Calculations on SnSiC4As8 (P-43m, No. 215) with GGA-PBEsol yield a formation energy of 1.72 eV/atom.
With r²SCAN, we obtain for IrRbS2 (P6_3/mmc, No. 194) a formation energy of -0.86 eV/atom.
With RPA@r²SCAN, we obtain for SrAl2S4 (I422) a formation energy of -1.82 eV/atom.
Calculations on Ir2Bi2O7 (Fd-3m, No. 227) with mBEEF (remark: doubtful: it includes the strain energy of another functional's geometry) yield a formation energy of -1.04 eV/atom.